When Sr2GaGeP in P2_1/m is calculated with r²SCAN+rVV10, the theoretical band gap E_g is 0.12 eV.
We ran perturbation theory (r²SCAN) on In2AsP in I-42d and found that its high-frequency dielectric constant used as input to AMSET is 11.0.
When ordered Ga0.5Al0.5Sb in P-4m2 is calculated with r²SCAN, of the electrons alone, at long wavelengths, the birefringence magnitude is 0.004 and the n is 3.541.
When orthorhombic MnNiSi is calculated with r²SCAN+DMFT at 600 K with a fixed double counting, the relative change in resistivity for a tenfold reduction in the assumed scattering rate is 1 %, the thermoelectric power factor S²σ of the paramagnetic phase at 600 K from DMFT is 0.0 μW/(cm K²) and the paramagnetic DMFT electronic thermal conductivity at 600 K is 7.2 W/mK.
When Nd2(SO4)3 in C2/c is calculated with DFT-HSE06 (remark: 4f levels left out), the theoretical minimum direct energy gap is 7.31 eV.
When RbLa3Te4 in P63/mmc is calculated with r²SCAN+rVV10, the heat of formation is -1.78 eV/atom.
When PbS2 in R-3m is calculated with r²SCAN+rVV10, the crystal density is 6.21 g/cc, the E_compound − E_competing phases is 357 meV per atom and the cohesion energy is 3.18 eV/atom.
When Y5HfN4 in C2/m is calculated with DFT-r2SCAN, the crystal density is 6.52 g/cc, the E_compound − E_competing phases is 101 meV per atom, the cohesion energy is 6.10 eV/atom and the electronic DOS g(E_F) is 0.33 per eV per atom.
We ran r²SCAN+rVV10 on Y4Mg3Rh2 in P2/m and found that its bulk modulus B_0 is 52 GPa.
We ran DFT-r2SCAN on Mn8Rh in I4/mmm and found that its crystal density is 7.07 g/cc, its E_compound − E_competing phases is 25 meV per atom, its cohesion energy is 3.60 eV/atom and its electronic DOS g(E_F) is 0.45 per eV per atom.
We ran DFT-r2SCAN on η-W4Co2C and found that its bulk modulus B_0 is 325 GPa.
We ran DFT-r2SCAN on Fe5Si2B (100) in I4/mcm and found that its work function φ is 4.64 eV.
We ran DFT-r2SCAN on ScInO3 in R-3 and found that its crystal density is 5.65 g/cc, its E_compound − E_competing phases is 37 meV per atom and its cohesion energy is 5.81 eV/atom.
When scheelite strontium tungstate in I4_1/a is calculated with HSE06 with spin-orbit coupling where it matters, at 300 K, the HSE06 hole DOS mass is 3.76 mₑ and the HSE06 electron DOS mass is 3.68 mₑ.
When Sr2MnTiO5 in Ima2 is calculated with r²SCAN+U, the heat of formation is -3.02 eV/atom.
We ran DFT-r2SCAN on cubic BaFeO3 and found that its lowest plasma energy E_p over electric-field directions is 3.31 eV, its plasma frequency anisotropy ω_p,mid/ω_p,max along the principal axes is 1, its flat-surface solar absorptance is 58 %, its T_vis (daylight, 10 nm thick film) is 36 %, its plasmonic figure of merit −ε′/ε″ at 633 nm is 0.00 and its spectral reflectance at 633 nm is 36 %.